Calculated properties

formula; symmetry; experiment; theory; result
As₂SSe₂; P2₁/m; -; r2SCAN+rVV10; "density 4.80 g/cm³; energy relative to competing phases 34 meV/atom"
Al₂MgN₄Ti; P-3m1; -; r2SCAN meta-GGA; "density 3.71 g/cm³; energy relative to competing phases 149 meV/atom; cohesion energy 5.54 eV per atom"
AgLuSi; P-62m; -; r2SCAN meta-GGA; "density 9.12 g/cm³; energy relative to competing phases -24 meV/atom; cohesion energy 4.55 eV per atom; density of states at the Fermi energy 0.13 per eV per atom"
GeTa₂; I4/mcm; -; DFT (PBE); "density 14.13 g/cm³; cohesion energy 6.95 eV per atom; density of states at the Fermi energy 0.64 per eV per atom"
Eu₂OSb₂Zn₂; P-4m2; -; DFT (PBE); "density 7.11 g/cm³; energy relative to competing phases 106 meV/atom; cohesion energy 3.14 eV per atom; density of states at the Fermi energy 0.63 per eV per atom"
Be₂Zr; I4₁/amd; Be2Zr (P6/mmm): density 4.429 g/cm³ (X-ray density); r2SCAN meta-GGA; "density 4.41 g/cm³; energy relative to competing phases 65 meV/atom; cohesion energy 4.57 eV per atom; density of states at the Fermi energy 0.74 per eV per atom"
Cl₇MoTc; C2/m; -; r2SCAN+rVV10; "density 3.44 g/cm³; energy relative to competing phases 1 meV/atom; cohesion energy 3.56 eV per atom"
Ba₂Cd; I4/mmm; -; DFT (PBE); "density 4.54 g/cm³; energy relative to competing phases -18 meV/atom; cohesion energy 1.75 eV per atom; density of states at the Fermi energy 1.11 per eV per atom"
BeC₂O₄; I4/mcm; -; r2SCAN+rVV10; "density 2.07 g/cm³; energy relative to competing phases 170 meV/atom; cohesion energy 6.01 eV per atom"
Co₂Cs₃F₁₂K₂; Pm; -; r2SCAN+U; "density 4.00 g/cm³; energy relative to competing phases 28 meV/atom"
B₄Ga₂V₃; P-3m1; -; DFT (PBE); "density 5.82 g/cm³; cohesion energy 5.73 eV per atom; density of states at the Fermi energy 0.56 per eV per atom"
BBe₃Cr₂; P6₃/mmc; -; r2SCAN meta-GGA; "density 4.76 g/cm³; energy relative to competing phases 71 meV/atom; cohesion energy 4.31 eV per atom; density of states at the Fermi energy 0.42 per eV per atom"
O₆P₂Zn; I-42m; O6P2Zn (amorphous): density 2.88 g/cm³ (melt-quenched glass); r2SCAN meta-GGA; "density 2.21 g/cm³; cohesion energy 5.00 eV per atom"
P₃RbZn₂; Imm2; -; r2SCAN meta-GGA; "density 3.72 g/cm³; energy relative to competing phases 216 meV/atom; cohesion energy 2.53 eV per atom; density of states at the Fermi energy 0.26 per eV per atom"
Sr4ZrRu3O12; P21/c; -; r2SCAN meta-GGA; "density 6.19 g/cm³; energy relative to competing phases 0 meV/atom; cohesion energy 5.73 eV per atom"
C₄H₁₀O₃Se₃; P1; -; r2SCAN+D4; density 2.32 g/cm³
CaEu2Te3; P-3m1; -; r2SCAN meta-GGA; "density 5.84 g/cm³; energy relative to competing phases 5 meV/atom; cohesion energy 4.16 eV per atom; density of states at the Fermi energy 0.11 per eV per atom"
HgNi₃O₆; C2/m; -; r2SCAN meta-GGA; "density 6.42 g/cm³; energy relative to competing phases 2 meV/atom; cohesion energy 4.03 eV per atom; density of states at the Fermi energy 0.34 per eV per atom"
elpasolite AlF₆KRb₂; -; density 3.554 g/cm³ (elpasolite, single crystal, 293 K, X-ray density, single-crystal X-ray diffraction); DFT (PBE); "density 3.39 g/cm³; energy relative to competing phases -17 meV/atom; cohesion energy 4.44 eV per atom"
CrB-type SiY; -; density 4.53 g/cm³ (X-ray); r2SCAN meta-GGA; "density 4.47 g/cm³; energy relative to competing phases -85 meV/atom; cohesion energy 5.29 eV per atom; density of states at the Fermi energy 0.48 per eV per atom"
C₃ILi; P3; -; r2SCAN+rVV10; "density 3.31 g/cm³; energy relative to competing phases 39 meV/atom; cohesion energy 5.75 eV per atom"
O₄SbY; P2/c; -; r2SCAN meta-GGA; "density 6.03 g/cm³; energy relative to competing phases 26 meV/atom; cohesion energy 5.61 eV per atom"
CaIrO₆Ti; P2₁; -; r2SCAN+rVV10; "density 5.84 g/cm³; energy relative to competing phases 92 meV/atom; cohesion energy 5.73 eV per atom; density of states at the Fermi energy 0.13 per eV per atom"
Ba₂GdNaTe₄; I4/mmm; -; r2SCAN+rVV10; "density 5.23 g/cm³; energy relative to competing phases 95 meV/atom; cohesion energy 4.22 eV per atom"